{"formula": "bare (-111) surface of monoclinic HfO2", "case": "N atom (in C6H16NSi; bonded to 2 C and Si) of reacted SiH3(NiPr2) (split into C6H16NSi (on O) and H (on Hf)), surface coverage 0.76 nm⁻²", "xc": "r2SCAN ΔSCF on r2SCAN+rVV10 geometries", "remark": "its lab check passed, but had no case like this; other products may be lower", "E_B(N 1s) (adsorbate-free surface E_vac = 0, calibrated to one experimental line) [eV]": 403.60}
{"formula": "HfVP (hafnium vanadium phosphide)", "sg": "Pnma, #62", "case": "crystal structure from r2SCAN, cell edges b, a, c in order of increasing length", "xc": "r2SCAN + spin-orbit coupling + Boltzmann transport with a constant mean free path", "remark": "not checked against measurements", "transverse orbital magnetoresistance Δρ/ρ at Bλ = 100 T nm (averaged over three axes) [%]": 3.8, "transverse orbital magnetoresistance Δρ/ρ at Bλ = 1000 T nm (averaged over three axes) [%]": 110, "longitudinal orbital magnetoresistance Δρ/ρ at Bℓ = 100 T nm, averaged over three axes [%]": 1.2, "longitudinal orbital magnetoresistance Δρ/ρ at Bℓ = 1000 T nm, averaged over three axes [%]": 23}
{"formula": "layer of H adatoms on the Si-terminated (10-12) surface of TaSi2", "case": "periodic surface cell of 1.53 square nanometres", "xc": "rev-vdW-DF2", "remark": "not checked against measurements", "average formation energy per adsorbate at a coverage of 0.7 nm⁻², relative to gas-phase H2 [eV]": -0.36, "average formation energy per adsorbate at a coverage of 2.0 nm⁻², relative to gas-phase H2 [eV]": -0.35, "average formation energy per adsorbate at a coverage of 3.9 nm⁻², relative to gas-phase H2 [eV]": -0.26, "average formation energy per adsorbate at a coverage of 7.9 nm⁻², relative to gas-phase H2 [eV]": -0.21, "average formation energy per adsorbate at a coverage of 9.8 nm⁻², relative to gas-phase H2 [eV]": -0.21, "average formation energy per adsorbate at a coverage of 13.8 nm⁻², relative to gas-phase H2 [eV]": -0.20}
{"formula": "w-Al0.75Sc0.25N:La with La at 2.08% of cation sites", "case": "stress-free, Al35Sc12LaN48 SQS supercell, one configuration, monodomain", "xc": "GGA-PBEsol", "remark": "not checked against measurements", "piezoelectric modulus e33 [C/m²]": 2.34, "piezoelectric modulus e31 [C/m²]": -0.72, "piezoelectric modulus e15 [C/m²]": -0.35, "substrate-clamped piezoelectric coefficient (e31,f) [C/m²]": -2.02}
{"formula": "gas-phase ion-pair formation e⁻ + AlMe(OMe) → Al(OMe)⁺ + CH3⁻ + e⁻", "xc": "PBE0-D3(BJ)//ωB97X-D3(BJ)", "remark": "not checked against measurements", "0 K thermochemical limit for the reaction [eV]": 10.22}
{"formula": "(10-10) surface of AlN with one NH2 group bound to each outermost aluminum atom and one hydrogen atom to each outermost nitrogen atom", "case": "surface N atom (bonded to 2 H and Al, and to Hf of the adsorbate; donating an H bond to N; 0.1 Å above the adsorbate-free surface's top heavy atom) beside the adsorbed product of the step N-H* + Hf(NMe2)4 → N-Hf(NMe2)3* + HNMe2, surface coverage 1.08 nm⁻²", "xc": "HSE06 ΔSCF on r2SCAN+rVV10 geometries", "remark": "its lab check passed, but had no case like this; the product may have lower forms", "E_B(N 1s) (adsorbate-free surface E_vac = 0, calibrated to one experimental line) [eV]": 402.30, "N 1s relative binding energy (substrate line set to zero) [eV]": 1.36}
{"formula": "gaseous HfH3", "case": "name: hafnium trihydride", "xc": "ωB97X-D3(BJ)", "ZPVE [eV]": 0.393}
{"formula": "WCoP (tungsten cobalt phosphide)", "sg": "Pnma, #62", "case": "crystal structure from r2SCAN, cell edges b, a, c in order of increasing length", "xc": "LAK + Boltzmann transport with a constant mean free path", "remark": "not checked against measurements", "transverse orbital magnetoresistance Δρ/ρ at Bλ = 100 T nm (averaged over three axes) [%]": 1.9, "transverse orbital magnetoresistance Δρ/ρ at Bλ = 1000 T nm (averaged over three axes) [%]": 47, "longitudinal orbital magnetoresistance Δρ/ρ at Bℓ = 100 T nm, averaged over three axes [%]": 0.72, "longitudinal orbital magnetoresistance Δρ/ρ at Bℓ = 1000 T nm, averaged over three axes [%]": 14}
{"formula": "amorphous oxide of In and Zn in the atomic ratio 1:5", "case": "O atom (neighbours Zn at 1.84 Å (which has 3 O), Zn at 1.96 Å (4 O), Zn at 1.99 Å (3 O), Zn at 2.03 Å (4 O); 1.88 Å from the defect) at an O vacancy (charge 0; the missing O was bonded to 1 In and 4 Zn; nearest metals Zn at 1.7 Å, Zn at 1.7 Å, In at 2.3 Å, Zn at 2.3 Å and Zn at 2.4 Å)", "xc": "r2SCAN ΔSCF", "remark": "not checked against measurements; a learned potential made the glass; it may ionize in a larger cell", "O 1s core-level binding energy shift relative to the O average in the defect-free film [eV]": 0.18}
{"formula": "gaseous Mo(CO)2(CNMe)", "case": "name: dicarbonyl(methyl isocyanide)molybdenum", "xc": "ωB97M-V//ωB97X-D3(BJ)", "remark": "a ground state's spin is unsure", "cation relaxation energy (E_relaxed − E_neutral geometry) [eV]": -0.30}
{"formula": "InP (F-43m) with Cd on 6.25% of the In sites (1.2×10²¹ cm⁻³)", "case": "periodic array of neutral dopants, at the undoped r2SCAN+rVV10 lattice, no spin-orbit coupling", "xc": "HSE06 on r2SCAN geometries", "remark": "not checked against measurements", "hole–dopant scattering potential (rms matrix element × cell volume) for states 0.76 Å⁻¹ apart and 0.25 eV from the band edge [eV Å³]": 70}
{"formula": "Al(N(CH3)2)(CH3)2 adsorbed on Mo(321)", "xc": "rev-vdW-DF2", "remark": "this method missed its lab check on binding energies; some starts fell apart, so it may be short-lived", "ΔG_ads (harmonic approximation, 200 °C, 10 Pa) [eV]": -1.53, "ΔG_ads (harmonic approximation, 300 °C, 10 Pa) [eV]": -1.23, "ΔG_ads (harmonic approximation, 400 °C, 10 Pa) [eV]": -0.92}
{"formula": "reaction of TaF5 with SiHCl3 to form Ta(SiCl3)F4 and HF in the gas phase", "xc": "r2SCAN-D4//ωB97X-D3(BJ)", "remark": "not checked against measurements", "reaction enthalpy ΔH_r (298 K) [kJ/mol]": 184.5}
{"formula": "tetragonal-phase (P4mm) KNbO3(001) with VO2-terminated SrVO3(001) top and bottom contacts shorted together", "case": "KO-terminated film of 17 cation planes, cubic perovskite SrVO3 electrodes coherently strained to the film, sharp interfaces, monodomain", "xc": "LDA on r2SCAN+rVV10 geometries", "remark": "the same calculation in r2SCAN+rVV10 missed its lab check; sensitive to the k-mesh; sensitive to spin; carriers spilled into the film in r2SCAN+rVV10, so barriers and fields reflect a pinned band edge, not the interface; includes any change in the interface's bonding", "n-type SBH difference between polarization states (away from minus toward the electrode) [eV]": 0.17}
{"formula": "interstitial H in the Cu(111) subsurface", "case": "H: 2.0 at./nm², strongest-binding site 2.15–4.3 Å deep", "xc": "rev-vdW-DF2", "H vib. freq. (fixed host, min. of 3 modes) [1/cm]": 672, "ν_mid(H) (middle of 3 modes, fixed host) [1/cm]": 680, "largest of the three hydrogen vibration frequencies in the rigid-lattice approximation [1/cm]": 698}
{"formula": "cubic In2O3", "case": "Al–C complex (Al_In–C_O), charge +2, C1 symmetry, local vibrational mode: the 5th highest of 7, mainly a stretch of O-Al", "xc": "r2SCAN meta-GGA", "remark": "its lab check passed, but had no case like this; the structure may be metastable in r2SCAN", "harmonic frequency ω [1/cm]": 730, "harmonic wavenumber after ¹⁶O → ¹⁸O isotopic substitution of one oxygen atom 1.77 Å from the defect's aluminum [1/cm]": 701}
{"formula": "amorphous-phase InGaZnO4", "case": "O atom (bonded to 1 In, 1 Ga and 2 Zn; 3.83 Å from the defect) at an O vacancy holding two H (charge +2; as one H on metal and a hydroxyl; the missing O was bonded to 1 Ga and 3 Zn; nearest metals Zn at 1.8 Å, Zn at 1.9 Å, Zn at 2.7 Å, Ga at 3.1 Å and In at 3.4 Å)", "xc": "r2SCAN meta-GGA", "remark": "not checked against measurements; a learned potential made the glass; without the cell's charged background, about 0.2 eV higher per unit of positive charge; with the core hole its sign may differ", "initial-state O 1s core-level binding energy shift relative to the O average in the defect-free film [eV]": -0.03, "ΔE_B(O 1s, initial state) with respect to the same site in the defect-free cell [eV]": 0.06}
{"formula": "wurtzite Al0.67Sc0.33N with Ga on 8.33% of the cation sites", "case": "(0001) film at -3% biaxial strain, one quasi-random Al28Sc16Ga4N48 cell", "xc": "DFT-LDA", "remark": "the same calculation in r2SCAN+rVV10 missed its lab check", "thickness-mode electromechanical coupling coefficient kt² [%]": 7.9}
{"formula": "alpha-Al2O3", "sg": "R-3c, #167", "case": "substitutional Fe impurity at the Al site, overall spin moment 5 μB when the defect charge is 0, 4 μB when it is -1", "xc": "r2SCAN meta-GGA", "offset ΔQ of the potential energy curve minima for charge states 0 and -1 [amu^½ Å]": 1.02, "largest atomic displacement between the 0 and -1 charge states [Å]": 0.09}
{"formula": "gaseous RuFCl3", "case": "name: trichlorofluororuthenium", "xc": "ωB97M-V//ωB97X-D3(BJ)", "Ru 4d contribution to the orbital occupied by the extra electron at the optimized anion geometry [%]": 81, "Ru 5s contribution to the orbital occupied by the extra electron at the optimized anion geometry [%]": 10, "Cl 3p contribution to the orbital occupied by the extra electron at the optimized anion geometry [%]": 5, "RMS radius of the excess-electron orbital in the relaxed anion [Å]": 1.2}
{"formula": "W (110), bare", "case": "reaction HfCp(NMe2)3 → C11H22HfN3* + H* (by C-H scission; HfCp(NMe2)3 = (cyclopentadienyl)tris(dimethylamido)hafnium) at a full inhibitor layer of 2,2,6,6-tetramethyl-3,5-heptanedione (enol) (bound by Hthd → C11H19O2* + ½ H2; 1.3 per nm²), less one molecule per cell,, surface cell area 1.48 nm², p = 10 Pa", "xc": "transition-state theory on r2SCAN+rVV10", "remark": "not checked against measurements; with estimated vibrations", "E_a(from adsorbed state, 250 °C) in the Arrhenius rate law [eV]": 0.46, "log10 of the first-order pre-exponential factor for reaction of the adsorbed species in s⁻¹ at 250 °C": 13.1, "base-10 logarithm of the unimolecular rate constant from the adsorbed state in s⁻¹ at 250 °C": 8.7, "log k_b (base 10, backward reaction, s⁻¹) at 250 °C": -0.2, "log10 of the reactive sticking probability at 250 °C": 0.0}
{"formula": "gas-phase dissociative ionization e⁻ + 2-C4F6 → CF3CCCF2 + F⁺ + 2 e⁻", "case": "parent molecule: hexafluoro-2-butyne", "xc": "B2GP-PLYP-D3(BJ)//ωB97X-D3(BJ)", "remark": "this method's mean absolute error is over its lab check's limit", "0 K thermochemical limit for the reaction [eV]": 22.25}
{"formula": "OH-terminated amorphous SiO2 (4.1 OH nm⁻²)", "case": "reaction [C4H7O2]* + Ru(EtCp)2 → EtCp* + [C4H7O2]Ru(EtCp) (Ru(EtCp)2 = bis(ethylcyclopentadienyl)ruthenium) at a full inhibitor layer of butanoic acid (bound by nPrCOOH + OH* → C4H7O2* + H2O; 3.4 per nm²), 1.45 nm² periodic slab model", "xc": "r2SCAN+rVV10", "remark": "not checked against measurements; one patch of a glass that a learned potential made; the by-product is still bonded; the slab has a lower form", "energy of the intermediate complex still containing the by-product with respect to the isolated reactants [eV]": 2.17}
{"formula": "one Pb atom on free-standing graphene with a divacancy", "xc": "rev-vdW-DF2 on r2SCAN+rVV10 geometries", "remark": "the same calculation in r2SCAN+rVV10 missed its lab check", "adsorption energy at the most stable site, relative to the isolated atom (positive = bound) [eV]": 2.72, "lowest-energy-site energy with respect to an adatom on the pristine monolayer [eV]": -2.25}